transition-state theory on optB88-vdW//r2SCAN+rVV10 run on a-SiO2 with a surface OH coverage of 4.1 per nm², reaction O-H* + Ru(EtCp)(NC4H4) → O-Ru(EtCp)* + pyrrole (Ru(EtCp)(NC4H4) = (ethylcyclopentadienyl)(pyrrolyl)ruthenium) at a full inhibitor layer of bis(dimethylamino)dimethylsilane (bound by SiMe2(NMe2)2 + H* → SiC4H12N* + C2H7N; 2.1 per nm²), less one molecule per cell,, A = 1.45 nm², P = 10 Pa (remark: not checked against measurements; one patch of a glass that a learned potential made; the reference layer relaxed to a lower form; the slab has a lower form; with estimated vibrations) finished: Arrhenius-form activation energy for release of the gaseous product from the surface at 250 °C = 1.14 eV, common logarithm of k_des in s⁻¹ for the volatile product at 250 °C = 6.7
hybrid DFT (HSE06) run on monoclinic hafnium(IV) oxide [P21/c, No. 14], Na at the Hf position (NaHf), M_tot = 1 μ_B at q = -2, M_tot = 0 μ_B at q = -3 (remark: one charge is never the lowest (negative U); from an extrapolated curve; such barriers missed their lab check, and real ones can be far lower) finished: Marcus barrier height for electron trapping at the defect with charge -2 = 1.34 eV
harmonic transition-state theory on optB88-vdW//rev-vdW-DF2 run on the reaction N2O* → N2* + O* on Rh(111) (remark: the same calculation in rev-vdW-DF2 missed its lab check on barriers) finished: log10 of the forward rate coefficient in s⁻¹ at 200 °C = 12.8, log10 of the forward rate coefficient in s⁻¹ at 300 °C = 13.0, log10 of the forward rate coefficient in s⁻¹ at 400 °C = 13.1, common logarithm of the rate constant of the back reaction in s⁻¹ per site, at 300 °C and unit coverages = -10.9, log10 of the reaction probability per incident gas molecule at 300 °C = 0.0
HSE06 (partly with r2SCAN force constants) + T-matrix and Boltzmann transport run on cubic boron monophosphide, interstitial Cr (Cr_i), neutral, defect concentration 1 × 10²⁰ cm⁻³ (remark: the same calculation in r2SCAN missed its lab check; from a small supercell, whose images affect the defect strongly) finished: lattice thermal conductivity κL at 200 K = 303 W m⁻¹ K⁻¹, lattice thermal conductivity κL at 400 K = 142 W m⁻¹ K⁻¹, lattice thermal conductivity κL at 600 K = 102 W m⁻¹ K⁻¹
DFT (LDA) run on single-layer Ga2Se3 with an α-In2Se3-type structure, relaxed from a polar start, fourfold metal below and sixfold above (remark: not checked against measurements) finished: calculated bandgap = 1.00 eV
r2SCAN+rVV10 run on otherwise Cl-covered Ge(001)-2×1, reaction GeH4(g) → GeH3* + H* (dissociative adsorption) at the two atoms of one dimer (bare Ge and bare Ge), 2.56 nm² cell (remark: not checked against measurements; other bonds change too; the product isn't quite the equation's) finished: ΔE_rxn from the separated reactants to the product = -0.21 eV
DFT (r2SCAN) run on wurtzite gallium mononitride, Co at the Ga position (CoGa), M_tot = 4 μ_B at q = 0, M_tot = 3 μ_B at q = -1 (remark: such values missed their lab check) finished: spectral width of the emission at T = 0 K (e⁻ capture, initial q = 0) = 0.40 eV, luminescence band width at 0 K for capture of a hole by the defect with charge -1 = 0.40 eV
ωB97M-V/SMD//B3LYP-D4 with no outer waters run on the aqueous conversion of [Bi(OH)(H2O)5]²⁺ (pentagonal pyramidal, singlet) to [Bi(OH)(H2O)4]²⁺ (square pyramidal, singlet), balanced by liquid water (remark: not checked against measurements) finished: standard Gibbs energy change (ΔG°, 25 °C) = 4.6 kJ mol⁻¹
r2SCAN+rVV10 run on PH3 on clean Si0.5Ge0.5(100)-p(2×2) with buckled dimers, adsorbed as the whole molecule, 0.82 per square nanometre (remark: one random arrangement of the alloy) finished: Bader charge on the adsorbate (net, positive for electron loss) = -0.03 e, adsorption-induced change in vacuum level, ΔE_vac = -0.70 eV
r2SCAN+rVV10 run on HfO2 in the orthorhombic Pbcn structure with 3.12% Ca on the cation sublattice and 1.56% charge-compensating vacancies on the O sublattice, stress-free, Hf31CaO63 SQS supercell, one configuration finished: effective CN of Ca = 5.0, mean bond length of calcium atoms = 2.260 Å, effective CN of Hf = 5.8, mean bond length of hafnium atoms = 2.077 Å, effective CN of O = 2.9, mean bond length of oxygen atoms = 2.080 Å
LAK on r2SCAN geometries run on amorphous Ga-Zn oxide (Ga:Zn = 1:5), Zn atom (neighbours O at 1.90, 2.01, 2.02 and 2.13 Å; nearest metal Zn at 2.85 Å; 3.02 Å from the defect) at an O vacancy (charge +1; the missing O was bonded to 2 Ga and 1 Zn; nearest metals Ga at 1.6 Å, Zn at 2.0 Å, Ga at 2.9 Å, Zn at 3.0 Å and Ga at 3.4 Å) (remark: a learned potential made the glass; this form is never the stable one in HSE06) finished: atomic s spin population ρs in the PAW sphere = -0.002 electrons, p-orbital spin population in the atom's PAW sphere = -0.002 electrons, local d spin magnetization in the PAW sphere = 0.003 electrons
transition-state theory on r2SCAN+rVV10 (no better than guessing on published processes) run on bare Si(100), with buckled dimers (p(2×2)) versus methylated amorphous SiO2 (a model of SiOCH), with 2.8 Si-CH3 and 1.4 OH per nm², initial uptake of SiHCl3 with no inhibitor, precursor at 10 Pa (remark: this method missed its lab check on sticking probabilities; first steps on ideal surfaces, not a film's selectivity; one patch of a glass that a learned potential made; the slab may have a lower form; this approach missed its lab check on selectivity; uptake on SiOCH may be too high) finished: log10 of the ratio of the uptake rate on bare Si to that on SiOCH at 400 °C = 5.5, log10 of the ratio of the uptake rate on bare Si to that on SiOCH at 500 °C = 4.9, log10 of the ratio of the uptake rate on bare Si to that on SiOCH at 600 °C = 4.2